Within r2SCAN+rVV10, fcc Rh(110) on a cubic BAs(110) substrate (remark: this method failed a lab check: work of separation) is found to have a work of separation of 3.91 J/m^2.